Simulation summary

We ran r2SCAN+rVV10 on thallium bismuth ditelluride (TlBiTe2) in R-3m (at T = 300 K) and found that its Λ_median of heat-carrying phonons is 9.6 nm, its median group speed of heat-conducting phonon modes is 1.3 km s⁻¹ and its median lifetime of heat-carrying phonons is 6.9 ps.
We ran r²SCAN on Sm2SnS5 in Pbam (at T = 600 K) and found that its Λ_median of heat-carrying phonons is 9.4 nm, its median group speed of heat-conducting phonon modes is 2.3 km s⁻¹ and its median lifetime of heat-carrying phonons is 3.9 ps.
We ran r²SCAN on CuPtGaO4 in Imma (at T = 600 K) and found that its Λ_median of heat-carrying phonons is 25 nm, its median group speed of heat-conducting phonon modes is 2.6 km s⁻¹ and its median lifetime of heat-carrying phonons is 7.7 ps.
We ran r2SCAN+U on MnGaTaO6 in P42nm (at T = 600 K) and found that its Λ_median of heat-carrying phonons is 24 nm, its median group speed of heat-conducting phonon modes is 3.4 km s⁻¹ and its median lifetime of heat-carrying phonons is 6.2 ps.
We ran r²SCAN on strontium lutetium oxide (SrLu2O4) in Cmcm (at T = 300 K) and found that its Λ_median of heat-carrying phonons is 28 nm, its median group speed of heat-conducting phonon modes is 2.5 km s⁻¹ and its median lifetime of heat-carrying phonons is 11 ps.
We ran r²SCAN on SrZnSbF in P4/nmm (at T = 300 K) (remark: These force constants put the top of the spectrum at 290 cm⁻¹, where frozen waves give 316, so the fit is doubtful) and found that its Λ_median of heat-carrying phonons is 12 nm, its median group speed of heat-conducting phonon modes is 1.8 km s⁻¹ and its median lifetime of heat-carrying phonons is 6.1 ps.
We ran r2SCAN+rVV10 on In(TeO3)F in P21/c (at T = 300 K) and found that its Λ_median of heat-carrying phonons is 30 nm, its median group speed of heat-conducting phonon modes is 2.0 km s⁻¹ and its median lifetime of heat-carrying phonons is 13 ps.
When In(TeO3)Cl in P21/c (at T = 300 K) is calculated with r2SCAN+rVV10, the Λ_median of heat-carrying phonons is 57 nm, the median group speed of heat-conducting phonon modes is 2.5 km s⁻¹ and the median lifetime of heat-carrying phonons is 19 ps.